oxygen diffusion along the Σ5 (210)[001] symmetric tilt grain boundary in fcc copper by r2SCAN (remark: this method missed its lab check) -> solute segregation energy from the preferred site in bulk copper (negative for binding) -1.14 eV